Computed values

bixbyite diindium trioxide, Cu-for-In substitution (Cu_In), charge 0, spin 1, on the In site with 6 O at a mean 2.18 Å, about S6 symmetry, nucleus: In with 6 O at 2.18 to 2.19 Å, 5.07 Å from the atom with the most spin, mean of 6 alike by hybrid DFT (HSE06) (remark: the isotropic part lacks core polarization) -> principal ¹¹⁵In hyperfine value (smallest in size) -2.88 MHz, principal ¹¹⁵In hyperfine value (middle in size) -3.11 MHz, principal ¹¹⁵In hyperfine value (largest in size) -3.24 MHz
monoclinic InGaZnO4 (indium gallium zinc oxide) (P2/m), Si-vacancy pair (Si_Ga–V_In), Ga and Zn ordered in rows, charge -1, spin 1/2, on the In site with 6 O at a mean 2.19 Å, about C1 symmetry, nucleus: In with 6 O at 2.09 to 2.25 Å, 2.24 Å from the atom with the most spin by hybrid DFT (HSE06) (remark: the isotropic part lacks core polarization) -> principal ¹¹⁵In hyperfine value (smallest in size) -68.1 MHz, principal ¹¹⁵In hyperfine value (middle in size) -69.4 MHz, principal ¹¹⁵In hyperfine value (largest in size) -75.1 MHz